Q: What does GGA-PBE give for PbGeSi4 (space group P3m1) (remark: doubtful)?
A: The density of states within about 0.2 eV of the Fermi level is 0.123 states/eV per atom.

Q: What does SCAN give for Co1 Pd1 (space group Pmm2) (spins alternating (010) planes)?
A: The density of states within about 0.2 eV of the Fermi level is 0.917 states/eV per atom, the spin polarisation near the Fermi level is 2.41 % and the largest spin moment on one atom is 2.194 μB.
Experiment gives Co1 Pd1 (phase not stated) an ordered moment of 2 μB (for Co, neutron diffraction).

Task: estimate the r2SCAN+rVV10 result for Ge2 Ni1 Pd1 (space group Pmn21) (-4.5% biaxial strain in the (001) plane, other dimensions held).
Answer: density of states within about 0.2 eV of the Fermi level 0.268 states/eV per atom

Task: estimate the GGA-PBE result for Hg3Sb (space group Pmmm).
Answer: density of states within about 0.2 eV of the Fermi level 0.380 states/eV per atom and mean Fermi velocity 10.88 10⁵ m/s

Task: estimate the DFT-LDA result for MnCoNi6 (space group P4/mmm) (+3% uniaxial strain along [001]).
Answer: density of states within about 0.2 eV of the Fermi level 1.294 states/eV per atom, spin polarisation near the Fermi level -59.25 % and largest spin moment on one atom 3.130 μB

Task: estimate the r²SCAN result for Li3 Te3 Tl1 (space group Pm-3m).
Answer: density of states within about 0.2 eV of the Fermi level 0.402 states/eV per atom

Q: What does GGA-PBEsol give for ordered W0.5Mo0.5N (space group P-3m1)?
A: The density of states within about 0.2 eV of the Fermi level is 0.433 states/eV per atom and the mean Fermi velocity is 7.434 10⁵ m/s.

Task: estimate the GGA-PBE result for Hf1 N5 Nb2 Ta2 (space group I4mm).
Answer: density of states within about 0.2 eV of the Fermi level 0.356 states/eV per atom

Task: estimate the WC result for C4 Ge1 Pb5 (space group P3m1) (at 3 GPa).
Answer: density of states within about 0.2 eV of the Fermi level 0.225 states/eV per atom

Q: What does GGA-PBE give for niobium nitride (space group P63mc)?
A: The density of states within about 0.2 eV of the Fermi level is 0.297 states/eV per atom, the mean Fermi velocity is 3.189 10⁵ m/s and the energy relative to the P63/mmc structure is 359.8 meV/atom.

Task: estimate the GGA-PBEsol result for Heusler Ru2HfSn (space group Fm-3m).
Answer: density of states within about 0.2 eV of the Fermi level 0.114 states/eV per atom, shear modulus (Hill average) 117.8 GPa, Young's modulus (Hill average) 300.2 GPa, elastic constant C11 377.8 GPa, elastic constant C12 144.0 GPa and elastic constant C44 118.4 GPa

Q: What does GGA-PBE give for ordered Pt2Ge1.5Si1.5 (space group P-6m2)?
A: The density of states within about 0.2 eV of the Fermi level is 0.357 states/eV per atom.

Q: What does GGA-PBE give for tungsten carbide (space group P63/mmc) (at 10 GPa)?
A: The density of states within about 0.2 eV of the Fermi level is 0.276 states/eV per atom.

Q: What does optB86b-vdW give for B4 Mn3 W3 (space group Amm2) (+1% uniaxial strain along [001])?
A: The density of states within about 0.2 eV of the Fermi level is 0.564 states/eV per atom, the spin polarisation near the Fermi level is 16.10 % and the largest spin moment on one atom is 1.917 μB.

Q: What does DFT-LDA give for Au3Cu3Sn2 (space group P-6m2)?
A: The density of states within about 0.2 eV of the Fermi level is 0.273 states/eV per atom.

Task: estimate the revPBE result for Au2 Bi4 La1 Y1 (space group P4mm) (-2% uniaxial strain along [100]).
Answer: density of states within about 0.2 eV of the Fermi level 0.375 states/eV per atom